Simulation summary

Cr2ZnB (space group P63/mmc) by PET-OMat-S (machine-learned potential) -> bulk modulus 153 GPa
NiAu4Cu (space group P4/mmm) by SevenNet-l3i5 (machine-learned potential) -> bulk modulus 113 GPa
Au5Ni (space group P4/mmm) by DFT-PBEsol -> bulk modulus 181 GPa
InGaBP3 (space group P63mc) by PET-MAD-S 1.6 (machine-learned potential) -> bulk modulus 87 GPa
Pt6ZnSb (space group Fm-3m) by PET-OMat-S (machine-learned potential) -> bulk modulus 194 GPa
Ni2CuAl2 (space group P3m1) by PET-OMat-S (machine-learned potential) -> bulk modulus 134 GPa
AuSnSb2 (space group Cmmm) by DFT (LDA) -> bulk modulus 77 GPa
CsCdP (space group P63/mmc) by PET-OMat-S (machine-learned potential) -> bulk modulus 25 GPa
Ni3AuIn4 (space group Im-3m) by MACE-MPA-0 (machine-learned potential) -> bulk modulus 105 GPa
Na3AuO (space group Pm-3m) by DFT-PBEsol -> bulk modulus 35 GPa
BaRhCoP2 (space group I-4m2) by DFT-PBEsol -> bulk modulus 96 GPa
AuAgBr6 (space group P312) by DFT-PBEsol -> bulk modulus 32 GPa
ZnTlAlSeS2Te (space group P1) by DFT-PBEsol -> bulk modulus 38 GPa
ZnCo3Al2 (space group P4/mmm) by DFT-PBEsol -> bulk modulus 192 GPa
LaYPt2 (space group Amm2) by HISS -> bulk modulus 96 GPa
Nb3S5Te (space group Cm) by r2SCAN+D3(BJ) -> bulk modulus 46 GPa
Sr2ScLaIr (space group P4/mmm) by DFT-HSE06 -> bulk modulus 37 GPa
Y2PtAg (space group Amm2) by DFT-PBEsol -> bulk modulus 92 GPa
Ga3PAs2 (space group Imm2) by PET-OMAD-S (machine-learned potential) -> bulk modulus 69 GPa
BaPdO3 (space group P6322) by DFT-PBEsol -> bulk modulus 92 GPa
PbSn4S5 (space group R-3m) by DFT-PBEsol -> bulk modulus 61 GPa
Hg2SiGeP4 (space group I-4) by DFT-PBEsol -> bulk modulus 80 GPa
As4TeSe3Cl4 (space group P1) by rVV10 -> bulk modulus 28 GPa
V2NiSi2 (space group P4/mbm) by DFT-HSE06 -> bulk modulus 205 GPa
Cu3Zn5 (space group Cmmm) by MACE-MPA-0 (machine-learned potential) -> bulk modulus 95 GPa
Ti2ZrVGe2 (space group P-4m2) by DFT-PBEsol -> bulk modulus 137 GPa
Sc3Sb2Se (space group Immm) by DFT-HSE06 -> bulk modulus 76 GPa
Zn4S2SeTe (space group P3m1) by PET-OMat-S+D3(BJ) (machine-learned potential) -> bulk modulus 62 GPa
Cd2SnPbPAs3 (space group P1) by PET-OMAD-S (machine-learned potential) -> bulk modulus 53 GPa
ordered InP0.875As0.125 (space group F-43m) by PET-MAD-S 1.6+D3(BJ) (machine-learned potential) -> bulk modulus 65 GPa
Rh4IrAl5 (space group P4/mmm) by PET-OMat-S (machine-learned potential) -> bulk modulus 197 GPa
Cd3Sn2Se4Te (space group R3m) by PET-OMAD-S (machine-learned potential) -> bulk modulus 56 GPa